Formula, Space group, Case, Theory, Remark, Result
"missing O atom with N added, near the boundary of amorphous Al2O3 on amorphous InGaZn4O7", -, 0.2 Å into the amorphous Al2O3 from interface 1, DFT-HSE06, one site in one model; a nearby site is lower; a lower state of another sort isn't counted; a lower structure may be missing; the passivant doesn't stay bonded at the defect; includes a wider rearrangement of the stack; an unsure charge correction; not checked against measurements, "binding energy E_b referenced to an isolated N atom, positive for a bound state, for the Fermi level at the valence band maximum of amorphous InGaZn4O7 5.24 eV"
alpha-aluminum oxide, -, "interstitial Ta atom, net spin 2 μB at charge +1 and 1 μB at charge 0", DFT-r2SCAN, such energies were too low in their lab check, vertical electron photoionization energy of the defect in charge state 0 2.66 eV; vertical emission energy for radiative capture of a hole by the defect in charge state 0 4.49 eV
niobium disilicide, P6222, neutral Nb vacancy defect, DFT-r2SCAN, not checked against measurements, formation energy relative to bulk Nb 3.97 eV
AlCl3 on Al/Rh-terminated RhAl(110) in the presence of preadsorbed fluorine (11.9 × 10¹⁴ atoms/cm²), -, 1.01 nm² cell, RPBE//rev-vdW-DF2, the same calculation in rev-vdW-DF2 missed its lab check on clean surfaces; the surface itself rearranges; the layer rearranges into a lower form than its reference; an adsorbed state may be short-lived; it may split as it lands; may include a further rebuilding of the surface; it binds differently on the clean surface, weakening of adsorption relative to the clean surface (positive if weaker) 1.09 eV
the gas-phase abstraction Ta(CH3)3Cl2 + O → Ta(CH2)(CH3)2Cl2 + OH, -, -, transition-state theory with Eckart tunneling on ωB97M-V//ωB97X-D3(BJ), "not checked against measurements; in ωB97M-V at 300 °C it's limited by collisions, so only an upper bound; overstated, as the saddle lies below the reactants; the pair may be trapped as a complex", log10 k_HPL at 100 °C (k in cm³/molecule/s) -9.2; log10 k_HPL at 200 °C (k in cm³/molecule/s) -9.2; log10 k_HPL at 300 °C (k in cm³/molecule/s) -9.2; log10 k_HPL at 400 °C (k in cm³/molecule/s) -9.1
"α-AlF3, (11-20) surface", -, "reaction Al* + F* + SiBr4(g) → AlBr* + SiFBr3(g) at a top Al atom (originally bonded to 5 F), 1.39 nm² cell", ωB97M-V//r2SCAN+rVV10, not checked against measurements, ligand uptake energy (negative = exothermic) -0.31 eV
α-quartz silica, -, "complex of Sn substituting for Si and S substituting for O, charge +1, spin 1/2, about C1 symmetry, nucleus: S with 1 Si at 2.17 Å and 1 Sn at 2.45 Å, part of the defect and with the most spin", DD-PBE0 on HSE06 geometries, the isotropic part lacks core polarization, isotropic component of the sulfur-33 hyperfine interaction 27.4 MHz; uniaxial hyperfine constant (A∥ − a)/2 of sulfur-33 86.1 MHz
the first intermediate in the aqueous cleavage of the In-O bond of InCl2(H2O)-OIn(OH)2(H2O) (a cluster model of In2O3) by HF2⁻, -, "3 further explicit waters, etchant at 1 mol/L, a path on which the metal first binds the new group; at this point: with the bond whole and a new group other than water on the metal", ωB97M-V/SMD//B3LYP-D4, -, Wiberg bond order between the central In and the leaving O 0.34; IAO charge on the central In atom 1.34 e; IAO charge q(O) of the leaving atom -0.91 e; bond order (Wiberg) of the new In–F linkage 0.35
"OH- and H-passivated Si(100)-2×1 (one of each per dimer, OH lining one side of the row and H the other)", -, "Br atom (bonded to Ti; one of 4 alike) of intact adsorbed TiBr4, coverage 0.85 per nm²", HSE06 ΔSCF on r2SCAN+rVV10 geometries, "not checked against measurements; the surface is metastable, as it has a lower form; less sure, as electrons probably drifted into a level that the hole pulls down", "E_B(Br 3d5/2) − E_B(Br 3d5/2, Br bonded to Ti in TiBr4 gas) -2.20 eV"
Fd-3m germanium host with vanadium impurities at 3.12% occupancy of the Ge site (1.4×10²¹ cm⁻³), -, "periodic array of neutral dopants, at the undoped r2SCAN lattice, no spin-orbit coupling, conduction band edge taken at L", DFT-r2SCAN, not checked against measurements, "majority-spin V d level centre in the valence band, measured from the valence-band maximum -0.66 eV; bottom of the majority-spin V d level in the valence band (above the valence band edge) -1.25 eV; top of the majority-spin V-d-derived valence-band states above the valence band maximum -0.40 eV; occupancy of the spin-majority V-derived d level in the VB 100 %; share on V of the majority-spin V d level in the valence band 53 %"
tantalum nitride, P-62m, "Si substituting for Ta, the lowest of the inequivalent sites", PBEsol on r2SCAN geometries, not checked against measurements; may not be converged with the cell's size, "Si impurity formation energy, referenced to bulk Si and bulk Ta 2.54 eV"
amorphous In-Ga-Zn oxide (In:Ga:Zn = 2:1:1), -, "O atom (neighbours Ga at 1.89 Å (which has 4 O), In at 2.09 Å (5 O), In at 2.11 Å (5 O)), defect-free, quenched sample 6, 1 eV broadening, energy scale calibrated to ZnO's measured peak", r2SCAN with a full core hole, not checked against measurements; a learned potential made the glass, maximum cross-section σ_max of the 1st of 2 O K-edge absorption peaks 0.95 Mb; peak absorption cross section at the oxygen K edge (2nd peak out of 2) 0.93 Mb
near-interface O vacancy in HfO2/GaN(0001), -, "0.8 Å into the amorphous HfO2 from interface 1, the Ga face, (0001), of GaN against HfO2, at a site bonded to 1 Ga + 2 Hf", DFT-HSE06, one site in one model; a metastable level; includes a wider rearrangement of the stack; not converged with the cell's size; this method missed its lab check; includes rebonding, position of the vertical +1 → 0 level above the top of the valence band of GaN 3.08 eV; reorganisation energy released in charge state 0 after vertical charge transition from +1 1.07 eV; position of the vertical 0 → +1 level above the top of the valence band of GaN 0.97 eV; reorganisation energy released in charge state +1 after vertical charge transition from 0 1.04 eV; mass-weighted displacement ΔQ between charge states +1 and 0 7.1 amu^½ Å
gaseous SiCl3(NCO), -, name: trichloro(isocyanato)silane, binary-encounter-Bethe (BEB) theory on Hartree-Fock orbitals with an ωB97M-V threshold, this method missed its lab check, peak value of the total electron ionisation cross-section Q_ion 14.6 Å²
"MgZnO2:Ga (Pmc2₁, No. 26) with Ga substituting for 3.12% of the Zn (6.6×10²⁰ cm⁻³)", -, "ordered alloy, periodic array of neutral dopants, at the undoped r2SCAN lattice, site symmetry m", DFT-r2SCAN, not checked against measurements, average first-shell distance around gallium 1.879 Å; shortest bond length around Ga 1.872 Å; maximum nearest-neighbor (NN) distance d_max of Ga 1.885 Å; Ga off-center displacement 0.00 Å; avg. NN bond length of the replaced host atom (undoped) 1.982 Å
amorphous In2O3, -, "O atom (bonded to 3 In; 3.70 Å from the defect) at an O vacancy holding one H (charge +1; as H on metal; the missing O was bonded to 4 In; nearest metals In at 2.3 Å, In at 2.4 Å, In at 2.5 Å, In at 2.6 Å and In at 3.5 Å)", HSE06 on r2SCAN geometries, such values missed their lab check; a learned potential made the glass, NQCC C_Q for ¹⁷O 4.83 MHz
amorphous InGaZnO4 with 6.9 OH/nm², -, "band of the symmetric W-F stretch of F bonded to W (one mode per cell) at the reacting site after the step O-WF5* + H2O → O-WF4(OH)* + HF (earlier: WF6 binds at O-H and loses F as HF), 1.2 nm² cell", DFT-PBEsol, "one small patch, and a learned potential made the glass; the product may have lower forms", d_avg of the bonds involved in the stretching mode 1.901 Å
W on Ga's site with added H near the interface of amorphous HfO2 on amorphous InGaZnO4, -, 1.4 Å into the amorphous InGaZnO4 from interface 1, HISS, one site in one model; includes a wider rearrangement of the stack; not checked against measurements, "H binding energy at fixed charge state q = +3 (free-atom reference, positive = bound) 1.80 eV; H binding energy at fixed charge state q = +2 (free-atom reference, positive = bound) 2.60 eV"
CH3CHCH2 adsorbed on Si-terminated PtSi(011) (axes b < a < c) precovered with 12.7 Pt per nm², -, 1.58 nm² cell, rev-vdW-DF2, the surface itself rearranges; the layer rearranges into a lower form than its reference; the layer has a lower arrangement that the search missed; the layer is metastable, q_Bader(ads) 0.06 e; adsorbate-induced work function change -0.49 eV; largest harmonic frequency of the adsorbed species 3011 cm⁻¹
Au_i in amorphous Ru50Ti50, -, "relaxed from the largest voids, mean over sites", RPBE on r2SCAN geometries, not checked against measurements; a learned potential made the glass; other atoms move most in some hops, solution energy at the transition state of the lowest-barrier hop (bulk Au reference) 1.15 eV
hydroxylated (-111) face of monoclinic-phase HfO2 bearing 2.3 terminal and 2.3 bridging OH groups per square nanometer, -, "W atom (in C10H24N3W; bonded to 3 N, and to 2 O of the surface) of the adsorbed product of the step O-H* + W(NtBu)2(NMe2)2 → O-W(NtBu)2(NMe2)* + HNMe2, coverage 0.76 per nm²", PBEsol ΔSCF on r2SCAN+rVV10 geometries, "its lab check passed, but had no case like this; its calibration, in a metal, may not carry over; the product may have lower forms; less sure for a transition metal in a compound", "W 4f7/2 binding energy (referenced to the vacuum level of the adsorbate-free surface, calibrated to one measured line) 38.39 eV"
H/Ge(111) at a coverage of one H on every top-layer Ge atom, -, "etch step (*Ge)3GeH + I(g) → (*Ge)3Ge• + HI(g) (I• taking H), 1.25 nm² cell", r2SCAN+rVV10, "its k-points omit Γ, so the gap may be too wide", "pre-reaction highest occupied energy level of the slab with respect to vacuum -4.69 eV; E_LUMO − E_vac of the slab before reaction -3.20 eV; E_HOMO − E_vac of the slab (after the step, any gaseous product desorbed) -4.71 eV; position of the slab's lowest empty electronic level after the step and loss of any gaseous product (vacuum level set to zero) -4.16 eV"
dissociation of adsorbed CH2NH2 into adsorbed CH2 and NH2 on the Si-terminated Mo5Si3(110) surface, -, -, optB88-vdW//rev-vdW-DF2, the same calculation in rev-vdW-DF2 missed its lab check, transition-state energy relative to the adsorbed reactant 1.18 eV
reaction Rh(MeCp)(chd)* → Rh(MeCp)* + chd* on Rh(211) precovered with 1.7 (MeCp) per nm², -, "1.78 nm² cell, chd: 1,3-cyclohexadiene", RPBE//rev-vdW-DF2, the layer has a lower arrangement that the search missed; DFT didn't follow the whole path; the clean surface's value is doubtful; it binds differently on the clean surface, "ΔE_a,app (covered − clean), with gas-phase reference states 2.73 eV"
rutile germania, P42/mnm, "complex of Sb substituting for Ge and Ga substituting for Ge, charge 0", DFT-r2SCAN, -, atoms-in-molecules (AIM) charge of one germanium atom 4.4 Å from the defect's center 2.59 e
zinc-blende GeSi, -, "complex of a Si vacancy defect and Sn substituting for Ge, an ordered alloy, in its lowest form at each charge", DD-r2SCAN, not checked against measurements, "Ω_rel for q = -1 with E_F at the valence-band maximum -11.2 Å^3; relaxation volume (charge state -1, electron reservoir at the CBM) -8.5 Å^3; lower bound over defect orientations of the formation energy change per unit tensile biaxial strain in the (001) plane, charge -1, Fermi level at VBM 41 meV/%; biaxial strain coefficient of the defect formation energy ((001) plane, tensile positive), highest value over all orientations, charge state -1, Fermi energy at the valence-band edge 97 meV/%; dE_f/dε for uniaxial stress ∥ [110] (ε > 0 in tension, q = -1, E_F = E_VBM, min. over orientations) -58 meV/%; formation energy change per unit tensile strain under [110] uniaxial stress, highest value over orientations, q = -1, E_F at the valence band maximum 108 meV/%"
the reaction Ni(CH2CHCH2)2* → Ni(CH2CHCH2)(CH2CCH2)* + H* on Si-terminated NiSi2(111) precovered with 15.6 Ni per nm², -, 1.15 nm² cell, RPBE//rev-vdW-DF2, it binds differently on the clean surface, "ΔE_a,app (covered − clean), with gas-phase reference states 0.45 eV"
WSi2, I4/mmm, "Ir migration by the vacancy mechanism, on W's site, paired with a vacancy of W", DFT-r2SCAN, -, Bader charge of Ir in the lowest-energy configuration -1.25 e; magnetic moment of Ir in the lowest-energy state 0 Bohr magnetons; relaxation volume in the lowest-energy state -3.6 Å^3; nearest iridium-silicon separation in the lowest-energy state 2.60 Å; nearest iridium-tungsten separation in the lowest-energy state 3.15 Å
O_i near the a-ZrO2/a-Al2O3 interface, -, "5.3 Å into the amorphous ZrO2 from interface 1, bonded to 3 Zr at charge +2, bonded to 3 Zr at charge -2", DFT-HSE06, one site in one model; a metastable level; the glass itself may hold the carrier; its depth differs with its charge; this method missed its lab check; includes rebonding, vertical trap level E_T − E_V(a-ZrO2) for charge +1 → 0 2.99 eV; reorganisation energy released in charge state 0 after vertical charge transition from +1 2.52 eV; mass-weighted displacement ΔQ between charge states +1 and 0 14.8 amu^½ Å
bilayer of GaSe-type Ga2SSe (Se-Ga-Ga-S from the bottom) on GaS sliding from AbbA BccB to AbbA CaaC stacking, -, "sites lettered from the bottom, anions in capitals, strained to a common lattice", r2SCAN+rVV10, not checked against measurements; the shear stress is rough, peak interlayer shear stress (out of AbbA CaaC stacking) 283 MPa
Al2AsSb, P-4m2, "Ba substituting for Al, an ordered alloy", G₀W₀@r2SCAN + r2SCAN+rVV10 relaxation energies, "spin-orbit coupling matters here, and is left out; a doubtful quasiparticle; not converged with the cell's size; not checked against measurements", trap level E_t − E_v (0/−1) 0.70 eV
non-crystalline In–Ga–Zn oxide with [In]:[Ga]:[Zn] = 1:3:6, -, "O atom (bonded to 1 Ga and 2 Zn; 3.36 Å from the defect) at an O vacancy holding one H (charge -1; as H on metal; the missing O was bonded to 1 Ga and 3 Zn; nearest metals Zn at 1.9 Å, Zn at 2.0 Å, Ga at 2.1 Å, Zn at 2.7 Å and Ga at 2.8 Å)", LAK on r2SCAN geometries, "such values missed their lab check; a learned potential made the glass; metals trap two of the electrons, and in HSE06 such forms are almost never as stable as charge +1", NQCC C_Q for ¹⁷O 4.59 MHz